Computed values

Formula, Case, Method, Remark, Result
Sn at the Σ3 (112)[1-10] coherent twin boundary in bcc Mo, "substitutional (Mo replaced), solute loading 2.74 atoms per nm²", DFT-r2SCAN, -, "minimum Sn–Mo separation 2.79 angstrom; Bader-analysis charge state of the tin solute (negative = electrons gained) -0.22 e; Δδn (normal expansion, relative to clean GB) 0.08 angstrom"
"B-substituted AlN (layered hexagonal, no buckling allowed, 16.7 cation% B in total, packed plane by plane into adjoining basal planes)", "Al40B8N48 supercell, cell shape and volume relaxed to zero stress", r2SCAN+rVV10, not checked against measurements, energy relative to the wurtzite-type (B4) structure 372.8 meV per formula unit
"Ir(111) surface with a 2,4-pentanedionate adlayer", "1.03 nm² cell, acac: acetylacetonate", rev-vdW-DF2, "not checked against measurements; at best metastable in rev-vdW-DF2; a forced packing, past saturation", "average formation energy ΔE_form per adsorbed species at 4.8 adsorbates/nm², with gaseous CH4, H2O and H2 as references 5.44 eV"
"layered Al-doped Pca2₁ HfO2, Al on 12.5% of cation sites filling adjacent cation planes ⊥ b in turn, with compensating vacancies on 3.12% of O sites", "Hf28Al4O62 simulation cell under stress-free conditions, homogeneous 180° switching through the Pbcm structure with oxygen crossing the metal-atom planes", HSE06 on r2SCAN+rVV10 geometries, not checked against measurements, barrier height for polarization switching 210.2 meV per formula unit
the gas-phase ligand exchange GeCl4 + SiH(CH3)3 → GeHCl3 + SiCl(CH3)3, -, ωB97M-V//ωB97X-D3(BJ), -, "transmission coefficient κ (Eckart tunneling, highest TS, 100 °C) 1; transmission coefficient κ (Eckart tunneling, highest TS, 200 °C) 1; transmission coefficient κ (Eckart tunneling, highest TS, 300 °C) 1; transmission coefficient κ (Eckart tunneling, highest TS, 400 °C) 1"
interstitial H near the interface of amorphous HfO2 on amorphous InGa3Zn2O8, "1.9 Å into the amorphous InGa3Zn2O8 from interface 2, bonded to 1 O at charge +1, bonded to 1 In at charge -1, Fermi level at the VBM of amorphous InGa3Zn2O8, against H2 molecules", DFT-HSE06, one site in one model; includes a wider rearrangement of the stack; not checked against measurements, formation energy for a defect charge of +1 -3.44 eV
clean tungsten (110) surface, "reaction IMe → C5H7N2* + H* (by C-H scission; IMe = 1,3-dimethylimidazol-2-ylidene), slab cell with a surface area of 1.13 nm²", r2SCAN+rVV10, not checked against measurements, "reaction energy with the products still adsorbed and the surface annealed, referenced to the separated reactants -4.50 eV"
isolated slab with 6 metal-atom layers built from bulk ferroelectric Pca21 Hf0.5Zr0.5O2 in the (001) orientation, "polar axis c, Hf and Zr in alternate planes, at +1.5% biaxial strain, with 1 × (OH⁻ added on the positive face and H⁺ added on the negative face) per 27 Å² cell", PBEsol on r2SCAN+rVV10 geometries, "not checked against measurements; rough, as the bare film leaves this phase", "reaction energy relative to the bare film per pair of charges added to the surfaces, with uptake of H2O (negative if favorable) -0.904 eV"
amorphous In-Zn oxide (In:Zn = 1:1), "In atom (bonded to 6 O; 3.83 Å from the defect) at an O vacancy (charge +2; the missing O was bonded to 1 In and 3 Zn; nearest metals Zn at 1.9 Å, In at 2.1 Å, Zn at 2.2 Å, Zn at 3.1 Å and Zn at 3.2 Å)", LAK on r2SCAN geometries, "such values missed their lab check, which had only other elements; a learned potential made the glass", ¹¹⁵In NQCC (C_Q) -113 MHz
4H-SiC, "vacant Si lattice site, 4H structure, h site of the Si sublattice, defect charge +2, 1 × 10^20 defects per cm³, scattering by free carriers omitted", r2SCAN + T-matrix and Boltzmann transport, this method missed its lab check on dopants that give free carriers; the defect's scattering is probably a little low; the change in the bonds probably reaches beyond the atoms calculated; a lower structure may have been missed; this charge state may not be the stable one; sensitive to a small gap between the defect's levels, phonon thermal conductivity normal to the c-axis at 300 K 144 W/m·K; κL ∥ c at 300 K 132 W/m·K
an interstitial N2 molecule in amorphous In-Ga-Zn oxide (In:Ga:Zn = 1:1:4), "Fermi level at the conduction band minimum, against N2 gas", HSE06 (relaxed in HSE06), a learned potential made the glass; not checked against measurements; without dispersion, standard deviation of the defect formation energy over void-adjacent sites (q = 0) 0.36 eV
amorphous HfO2 with 6.7 OH/nm², "reaction [C4H4N]* + HfCp(NMe2)3 → NMe2* + [C4H4N]Hf(C5H5)(NMe2)2 (HfCp(NMe2)3 = (cyclopentadienyl)tris(dimethylamido)hafnium) at a full inhibitor layer of pyrrole (bound by pyrrole + OH* → C4H4N* + H2O; 3.3 per nm²), less one molecule per cell,, slab cell with a surface area of 1.19 nm²", HSE06-D3(BJ)//r2SCAN+rVV10, "not checked against measurements; from a constrained structure, not a true saddle; one patch of a glass that a learned potential made", "transition-state level, with the zero of energy at the separated reactants -0.18 eV; ΔE‡ (from the adsorbed state) 1.42 eV"